{"compound": "Al₆GaBN₈", "space_group": "F4̄3m, no. 216", "system": "neutral interstitial gallium, vs. pure elements, 32 atoms/cell", "method": "r²SCAN", "formation energy [eV]": 5.23}
{"compound": "Ni₂SrSb₂", "space_group": "P4/nmm, no. 129", "system": "neutral nickel monovacancy (5-fold site), vs. pure elements, 30 atoms/cell", "method": "r2SCAN+rVV10", "remark": "doubtful: it includes the strain energy of another functional's geometry", "formation energy [eV]": 0.39}
{"compound": "Sn₄PdPtCa₂", "space_group": "Amm2, no. 38", "system": "neutral platinum monovacancy, vs. pure elements, 32 atoms/cell", "method": "revTPSS", "remark": "doubtful: it includes the strain energy of another functional's geometry", "formation energy [eV]": 2.01}
{"compound": "Pb₂BaI₆", "space_group": "R3̄m, no. 166", "system": "neutral barium monovacancy, vs. pure elements, 36 atoms/cell", "method": "r2SCAN+D3(BJ)", "remark": "doubtful: it includes the strain energy of another functional's geometry", "formation energy [eV]": 8.07}
{"compound": "Ru3IrCu2Al6", "space_group": "P4mm", "system": "neutral Ru vacancy (site 1 of 3), 48-atom cell, from the pure elements", "method": "r2SCAN+SOC", "remark": "doubtful: it includes the strain energy of another functional's geometry", "formation energy [eV]": 1.50}
{"compound": "Zn₂AgSc", "space_group": "F4̄3m, no. 216", "system": "neutral zinc monovacancy (next to 4 Sc and 4 Zn), vs. pure elements, 32 atoms/cell", "method": "GGA-PBEsol", "formation energy [eV]": 0.92}
{"compound": "Ta3Nb2W5", "space_group": "P2/m", "system": "neutral Nb vacancy, 40-atom cell, from the pure elements", "method": "MACE-MPA-0 (machine-learned potential)", "formation energy [eV]": 3.41}
{"compound": "Ca2LaCu", "space_group": "P4mm", "system": "neutral Ca vacancy (13-fold site), 32-atom cell, from the pure elements", "method": "HSE06", "remark": "doubtful: it includes the strain energy of another functional's geometry", "formation energy [eV]": 0.94}
{"compound": "BaCa2Ti2H14", "space_group": "I4/mmm", "system": "neutral H vacancy (2-fold site), 38-atom cell, from the pure elements", "method": "r²SCAN", "formation energy [eV]": 0.67}
{"compound": "Cu₂Sc₂Sr₃O₅Se₂", "space_group": "I4/mmm, no. 139", "system": "neutral scandium monovacancy, vs. pure elements, 28 atoms/cell", "method": "GGA-PBEsol", "formation energy [eV]": 11.38}
{"compound": "Zn7S5SeTe", "space_group": "R3m", "system": "neutral Zn vacancy (site 2 of 7), 42-atom cell, from the pure elements", "method": "GGA-PBEsol", "formation energy [eV]": 2.39}
{"compound": "Mg3AuN", "space_group": "Pm-3m", "system": "neutral Au-on-Mg antisite, 40-atom cell, from the pure elements", "method": "r²SCAN", "remark": "doubtful", "formation energy [eV]": 1.56}
{"compound": "SnZr₂HfSe₈", "space_group": "P3̄m1, no. 164", "system": "neutral tin antisite on the hafnium site, vs. pure elements, 48 atoms/cell", "method": "r2SCAN+D3(BJ)", "formation energy [eV]": 3.79}
{"compound": "Al₆CuNi₄Rh", "space_group": "Amm2, no. 38", "system": "neutral nickel monovacancy (site 1 of 4), vs. pure elements, 24 atoms/cell", "method": "SevenNet-l3i5 (machine-learned potential)", "formation energy [eV]": 1.09}
{"compound": "Pb₈S₅SeTe₂", "space_group": "P2/m, no. 10", "system": "neutral tellurium antisite on the sulfur site (site 3 of 3), vs. pure elements, 32 atoms/cell", "method": "GGA-PBEsol", "formation energy [eV]": 0.34}
{"compound": "CdKN₃O₆", "space_group": "R3, no. 146", "system": "neutral nitrogen monovacancy, vs. pure elements, 33 atoms/cell", "method": "LDA", "remark": "doubtful: it includes the strain energy of another functional's geometry", "formation energy [eV]": 2.05}
{"compound": "WTiSn2S8", "space_group": "C2/m", "system": "neutral S-on-Sn antisite, 24-atom cell, from the pure elements", "method": "r2SCAN+SOC", "remark": "doubtful: it includes the strain energy of another functional's geometry", "formation energy [eV]": 2.65}
{"compound": "SnMgK₂Te₄", "space_group": "I4̄2m, no. 121", "system": "neutral magnesium monovacancy, vs. pure elements, 32 atoms/cell", "method": "MACE-MPA-0+D3(BJ) (machine-learned potential)", "formation energy [eV]": 2.76}
{"compound": "Zn₂Cd₃S₂Te₃", "space_group": "Cm, no. 8", "system": "neutral sulfur antisite on the tellurium site (next to 4 Cd), vs. pure elements, 30 atoms/cell", "method": "HSE06", "remark": "doubtful: it includes the strain energy of another functional's geometry", "formation energy [eV]": -0.71}
{"compound": "Pt2SSe3", "space_group": "P3m1", "system": "neutral S vacancy, 24-atom cell, from the pure elements", "method": "MACE-MPA-0 (machine-learned potential)", "remark": "doubtful: it includes the strain energy of another functional's geometry", "formation energy [eV]": 1.32}
{"compound": "CuBa₂O₂F₂", "space_group": "I4/mmm, no. 139", "system": "neutral copper monovacancy, vs. pure elements, 35 atoms/cell", "method": "HSE06", "remark": "doubtful: it includes the strain energy of another functional's geometry", "formation energy [eV]": 1.00}
{"compound": "PtTiNb2S8", "space_group": "P3m1", "system": "neutral Pt-on-S antisite (site 5 of 8), 36-atom cell, from the pure elements", "method": "r2SCAN+D3(BJ)-ATM+SOC", "remark": "doubtful: it includes the strain energy of another functional's geometry", "formation energy [eV]": 2.45}
{"compound": "Pt₅S₄Se₃Te₃", "space_group": "P3m1, no. 156", "system": "neutral tellurium antisite on the sulfur site (site 3 of 4), vs. pure elements, 45 atoms/cell", "method": "r²SCAN", "remark": "doubtful: it includes the strain energy of another functional's geometry", "formation energy [eV]": -0.11}
{"compound": "CuPd₅As", "space_group": "P4/mmm, no. 123", "system": "neutral copper antisite on the palladium site (12-fold site), vs. pure elements, 28 atoms/cell", "method": "r2SCAN+SOC", "remark": "doubtful: it includes the strain energy of another functional's geometry", "formation energy [eV]": 0.06}
{"compound": "Ga4TeS3", "space_group": "P3m1", "system": "neutral Ga vacancy (site 1 of 4), 32-atom cell, from the pure elements", "method": "LDA", "remark": "doubtful: it includes the strain energy of another functional's geometry", "formation energy [eV]": 3.03}
{"compound": "AlNbZrC", "space_group": "P6̄m2, no. 187", "system": "neutral carbon monovacancy, vs. pure elements, 32 atoms/cell", "method": "r²SCAN", "formation energy [eV]": 3.37}
{"compound": "ScCu9Al2", "space_group": "C2/m", "system": "neutral O interstitial, 36-atom cell, from the pure elements", "method": "BEEF-vdW", "remark": "doubtful: it includes the strain energy of another functional's geometry", "formation energy [eV]": -3.08}
{"compound": "AlAuNiHf", "space_group": "P3̄m1, no. 164", "system": "neutral aluminum monovacancy (next to 6 Ni), vs. pure elements, 32 atoms/cell", "method": "MACE-MPA-0 (machine-learned potential)", "formation energy [eV]": 3.27}
{"compound": "MgCd2Zn3O6", "space_group": "Pm", "system": "neutral H interstitial, 24-atom cell, from the pure elements", "method": "PET-OMat-S (machine-learned potential)", "formation energy [eV]": 0.46}
{"compound": "Au₃K₃As₂", "space_group": "R3̄m, no. 166", "system": "neutral potassium antisite on the gold site, vs. pure elements, 32 atoms/cell", "method": "GGA-PBEsol", "formation energy [eV]": 1.05}
{"compound": "Ti7TaC4", "space_group": "R3m", "system": "neutral Ti vacancy (site 3 of 3), 24-atom cell, from the pure elements", "method": "r²SCAN", "formation energy [eV]": 4.62}
{"compound": "MoTa₄Se₁₀", "space_group": "Cm, no. 8", "system": "neutral selenium monovacancy (site 1 of 10), vs. pure elements, 45 atoms/cell", "method": "HSE06+D3(BJ)", "remark": "doubtful: it includes the strain energy of another functional's geometry", "formation energy [eV]": 3.11}